Computed values

crystal & symmetry & theory & remark & excess enthalpy over a mechanical mixture of Pm$\bar{3}$m TaNb and Pm$\bar{3}$m NbMo [meV/atom] \\
\hline
Ta2Nb3Mo & P-3m1 & rSCAN & doubtful: it includes the strain energy of another functional's geometry & 5.814 \\